Within PET-OMAD-S (machine-learned potential), tetragonal LaCuAl6 (P4/mmm) is found to have a softest optical mode frequency at q = 0 (negative if unstable) of 57.06 cm^-1. tetragonal Al3NAs2 (I-4m2) was studied in r2SCAN, where its cell volume per atom equals 18 Å³ per atom. Within r2SCAN+D3(BJ)-ATM, monoclinic K2GaInO4 (P2/m) is found to have a formation energy of -1.9 eV/atom. Within vdW-DF-cx, L12 FePd3 is found to have a cell volume per atom of 14 Å³ per atom.